{"formula": "wurtzite indium(III) phosphide(10-10)", "sg": "P6_3mc", "xc": "r2SCAN meta-GGA", "r2SCAN-calculated energy of nondissociative adsorption of CH4 [eV]": -0.10}
{"formula": "Cd4PtO6", "sg": "R-3c", "xc": "r2SCAN meta-GGA", "net spin moment [μB per atom]": 0.00}
{"formula": "Na4Ag2FeCl8", "sg": "I4/mmm", "case": "neutral silver vacancy", "xc": "r2SCAN+rVV10", "total magnetic moment change ΔM upon vacancy formation [μ_B]": 0.00}
{"formula": "RbCu9MgMnSb4S13", "sg": "C2", "xc": "HSE06 hybrid DFT", "calculated minimum vertical gap between the valence and conduction bands [eV]": 2.15, "density ρ [g/cc]": 4.43, "energy above the lowest-energy combination of other phases [meV atom⁻¹]": 45}
{"formula": "Mg3Al2As4", "sg": "P-42m", "xc": "HSE06 hybrid DFT", "calculated energy band gap [eV]": 0.91}
{"formula": "HfTi2SbN2", "sg": "P63/mmc", "xc": "DFT (PBEsol)", "formation energy [eV per atom]": -1.38}
{"formula": "Mo3O8", "sg": "P2_1/m", "xc": "r2SCAN+U", "largest atom-resolved magnetic moment [μ_B]": 0.42, "saturation magnetization [T]": 0.00, "E(lowest non-FM order) − E(FM) [meV per magnetic atom]": -6}
{"formula": "Li5NiCu2Sn3", "sg": "I-4m2", "xc": "r2SCAN meta-GGA", "net spin moment [μB per atom]": 0.00}